Calculations on Li2Sn2Se3 (C2/m) with HSE06 yield a mean distance from Sn to its 5 nearest neighbours of 2.973 Å.